Sn3Rh2Sr2 (space group C2/m) was studied in r²SCAN, where its unscreened plasma energy of free electrons equals 3.53 eV, its least unscreened plasma energy over polarisations equals 3.12 eV, its lowest plasmon equals 12.70 eV, its sunlight absorbed by an opaque piece equals 49 %, its daylight through a 10 nm film equals 32 % and its width of hyperbolic range equals 0.00 eV.
Within r²SCAN, Fe3Cr2Ge2 (space group R3m) is found to have a unscreened plasma energy of free electrons of 2.43 eV, a least unscreened plasma energy over polarisations of 1.46 eV, a lowest plasmon of 18.49 eV, a sunlight absorbed by an opaque piece of 44 %, a daylight through a 10 nm film of 22 % and a width of hyperbolic range of 0.00 eV.
Mg4NiZn (space group I4/mcm) was studied in r²SCAN, where its unscreened plasma energy of free electrons equals 6.24 eV, its least unscreened plasma energy over polarisations equals 5.52 eV, its lowest plasmon equals 11.73 eV, its plasmonic quality −ε1/ε2 at 633 nm equals 0.79, its sunlight absorbed by an opaque piece equals 24 % and its daylight through a 10 nm film equals 20 %.
Al3La2 (space group Cmce) was studied in r²SCAN, where its unscreened plasma energy of free electrons equals 3.35 eV, its least unscreened plasma energy over polarisations equals 2.05 eV, its lowest plasmon equals 12.30 eV, its sunlight absorbed by an opaque piece equals 40 %, its daylight through a 10 nm film equals 19 % and its width of hyperbolic range equals 0.00 eV.
Within r²SCAN, CuIr2Y2 (space group C2/c) is found to have a unscreened plasma energy of free electrons of 2.94 eV, a least unscreened plasma energy over polarisations of 2.50 eV, a lowest plasmon of 13.35 eV, a sunlight absorbed by an opaque piece of 45 %, a daylight through a 10 nm film of 24 % and a width of hyperbolic range of 0.00 eV.
Within r²SCAN, Tl3Dy5 (space group I4/mcm) is found to have a unscreened plasma energy of free electrons of 1.38 eV, a lowest plasmon of 11.77 eV, a plasmonic quality −ε1/ε2 at 633 nm of 0.30, a sunlight absorbed by an opaque piece of 47 %, a daylight through a 10 nm film of 44 % and a width of hyperbolic range of 0.00 eV.
Ni2HgS3 (space group P-3m1) was studied in r²SCAN, where its unscreened plasma energy of free electrons equals 2.42 eV, its least unscreened plasma energy over polarisations equals 2.17 eV, its lowest plasmon equals 19.32 eV, its sunlight absorbed by an opaque piece equals 50 %, its daylight through a 10 nm film equals 26 % and its width of hyperbolic range equals 0.00 eV.
SnAl2Pd8 (space group C2/m) was studied in r²SCAN, where its unscreened plasma energy of free electrons equals 5.50 eV, its least unscreened plasma energy over polarisations equals 5.05 eV, its plasmonic quality −ε1/ε2 at 633 nm equals 0.44, its sunlight absorbed by an opaque piece equals 34 %, its daylight through a 10 nm film equals 30 % and its width of hyperbolic range equals 0.00 eV.
Within r²SCAN, PtMgSc2 (space group P4/mmm) is found to have a unscreened plasma energy of free electrons of 4.31 eV, a least unscreened plasma energy over polarisations of 3.35 eV, a lowest plasmon of 11.97 eV, a plasmonic quality −ε1/ε2 at 633 nm of 0.38, a sunlight absorbed by an opaque piece of 41 % and a daylight through a 10 nm film of 37 %.
Within r²SCAN, AlPt9Zr2 (space group P4/mmm) is found to have a unscreened plasma energy of free electrons of 2.82 eV, a least unscreened plasma energy over polarisations of 2.54 eV, a lowest plasmon of 23.91 eV, a sunlight absorbed by an opaque piece of 43 %, a daylight through a 10 nm film of 12 % and a width of hyperbolic range of 0.00 eV.
Within r²SCAN, Cu4Ni2Hf3 (space group P-62m) is found to have a unscreened plasma energy of free electrons of 3.85 eV, a least unscreened plasma energy over polarisations of 2.81 eV, a lowest plasmon of 14.31 eV, a plasmonic quality −ε1/ε2 at 633 nm of 0.02, a sunlight absorbed by an opaque piece of 39 % and a daylight through a 10 nm film of 27 %.
CoCr2B2 (space group Cmmm) was studied in r²SCAN, where its unscreened plasma energy of free electrons equals 3.63 eV, its least unscreened plasma energy over polarisations equals 2.90 eV, its lowest plasmon equals 23.74 eV, its sunlight absorbed by an opaque piece equals 45 %, its daylight through a 10 nm film equals 19 % and its width of hyperbolic range equals 0.00 eV.